Calculated properties

Q: What does PBEsol+DMFT give for an ultrathin sheet of Br₃Pd (C2/m) (2 monolayers)?
A: The maximum dynamically screened moment of a d shell in the paramagnetic state is 0.258 μ_B, the maximum equal-time d-shell moment is 1.014 μ_B and the effective mass enhancement is 1.297.

Task: estimate the PBEsol+DMFT result for the (311) face of L12 Fe₃Ge (film thickness 5.4 Å).
Answer: maximum dynamically screened moment of a d shell in the paramagnetic state 2.320 μ_B and maximum equal-time d-shell moment 2.612 μ_B

Task: estimate the PBEsol+DMFT result for W substituting for Au in beta-Ti3Au (Pm-3n) (25% W).
Answer: maximum dynamically screened moment of a d shell in the paramagnetic state 0.227 μ_B and maximum equal-time d-shell moment 1.663 μ_B

Task: estimate the PBEsol+DMFT result for NiScSi (Imma).
Answer: maximum dynamically screened moment of a d shell in the paramagnetic state 0.057 μ_B, maximum equal-time d-shell moment 1.014 μ_B and effective mass enhancement 1.100

Task: estimate the PBEsol+DMFT result for Mo at the Cr position (MoCr) in Au₅Cr (Cmmm) (1/4 substitution).
Answer: maximum dynamically screened moment of a d shell in the paramagnetic state 4.525 μ_B and maximum equal-time d-shell moment 4.581 μ_B

Task: estimate the PBEsol+DMFT result for O₇Ti₄ (P-1).
Answer: maximum dynamically screened moment of a d shell in the paramagnetic state 0.551 μ_B and maximum equal-time d-shell moment 1.355 μ_B

Task: estimate the PBEsol+DMFT result for a neutral Co vacancy defect (VCo) (next to 1 Pd and 6 Te) in Co₂NiPdTe₆ (R3) (30 atoms/cell).
Answer: maximum dynamically screened moment of a d shell in the paramagnetic state 0.252 μ_B and maximum equal-time d-shell moment 1.379 μ_B

Q: What does PBEsol+DMFT give for B₂FeNi₂ (C2/m)?
A: The maximum dynamically screened moment of a d shell in the paramagnetic state is 1.346 μ_B, the maximum equal-time d-shell moment is 2.046 μ_B and the effective mass enhancement is 2.976.

Task: estimate the PBEsol+DMFT result for AuNiPt₄ (P4/mmm).
Answer: maximum dynamically screened moment of a d shell in the paramagnetic state 0.378 μ_B, maximum equal-time d-shell moment 1.061 μ_B and effective mass enhancement 1.299

Task: estimate the PBEsol+DMFT result for a neutral Cs vacancy defect (VCs) in CrCsSe₂ (R-3m) (52 atoms/cell).
Answer: maximum dynamically screened moment of a d shell in the paramagnetic state 3.284 μ_B and maximum equal-time d-shell moment 3.480 μ_B

Task: estimate the PBEsol+DMFT result for Zr6VTe2 (P-62m).
Answer: maximum dynamically screened moment of a d shell in the paramagnetic state 0.264 μ_B and maximum equal-time d-shell moment 1.928 μ_B

Q: What does PBEsol+DMFT give for Co6CuAg (Pmm2)?
A: The maximum dynamically screened moment of a d shell in the paramagnetic state is 1.375 μ_B, the maximum equal-time d-shell moment is 1.781 μ_B and the effective mass enhancement is 3.501.

Task: estimate the PBEsol+DMFT result for a (001) surface slab of IrNiO₄ (thickness ≈ 10 Å, indices referred to the ordered cell).
Answer: maximum dynamically screened moment of a d shell in the paramagnetic state 0.788 μ_B, maximum equal-time d-shell moment 1.437 μ_B and effective mass enhancement 2.247

Task: estimate the PBEsol+DMFT result for Mn at the Ag position (MnAg) (site 1 of 2) in Ag₂BeSe₄Si (I-4) (dopant: Mn, 6.25%).
Answer: maximum dynamically screened moment of a d shell in the paramagnetic state 3.895 μ_B and maximum equal-time d-shell moment 3.936 μ_B

Q: What does PBEsol+DMFT give for NbAu2 (P6/mmm)?
A: The maximum dynamically screened moment of a d shell in the paramagnetic state is 0.123 μ_B, the maximum equal-time d-shell moment is 1.776 μ_B and the effective mass enhancement is 1.121.

Task: estimate the PBEsol+DMFT result for the (111) surface of MoO2 (Fm-3m) (8.5 Å film).
Answer: maximum dynamically screened moment of a d shell in the paramagnetic state 1.856 μ_B and maximum equal-time d-shell moment 2.185 μ_B

Task: estimate the PBEsol+DMFT result for the (100) surface of Ti3Se (I-4) (10.1 Å film).
Answer: maximum dynamically screened moment of a d shell in the paramagnetic state 0.527 μ_B, maximum equal-time d-shell moment 1.763 μ_B and effective mass enhancement 1.302

Q: What does PBEsol+DMFT give for S at the Se position (SSe) in AgCu₂MnSe₄ (I-42m) (dopant: S, 25%)?
A: The maximum dynamically screened moment of a d shell in the paramagnetic state is 2.608 μ_B and the maximum equal-time d-shell moment is 3.047 μ_B.

Task: estimate the PBEsol+DMFT result for Mn at the Ru position (MnRu) (site 2 of 2) in Mg₃O₆Ru (R-3) (1/4 substitution).
Answer: maximum dynamically screened moment of a d shell in the paramagnetic state 2.899 μ_B and maximum equal-time d-shell moment 3.152 μ_B

Task: estimate the PBEsol+DMFT result for LiSe₄TiV (Cm).
Answer: maximum dynamically screened moment of a d shell in the paramagnetic state 1.630 μ_B, maximum equal-time d-shell moment 2.286 μ_B and effective mass enhancement 2.843

Task: estimate the PBEsol+DMFT result for ScZrCoZn (F-43m).
Answer: maximum dynamically screened moment of a d shell in the paramagnetic state 0.395 μ_B and maximum equal-time d-shell moment 1.514 μ_B

Q: What does PBEsol+DMFT give for the (001) face of AgO₂Pd (P2/m) (film thickness 8.4 Å)?
A: The maximum dynamically screened moment of a d shell in the paramagnetic state is 0.503 μ_B, the maximum equal-time d-shell moment is 1.177 μ_B and the effective mass enhancement is 1.655.

Task: estimate the PBEsol+DMFT result for a neutral C vacancy defect (Va_C) (next to 6 V) in C₅Ta₃V₂ (R-3m) (40 atoms/cell).
Answer: maximum dynamically screened moment of a d shell in the paramagnetic state 0.163 μ_B and maximum equal-time d-shell moment 1.768 μ_B

Task: estimate the PBEsol+DMFT result for Mo at the Sb position (MoSb) (3-fold site) in AsS₂Sb₂ (C2/m) (1/12 substitution).
Answer: maximum dynamically screened moment of a d shell in the paramagnetic state 2.702 μ_B and maximum equal-time d-shell moment 2.991 μ_B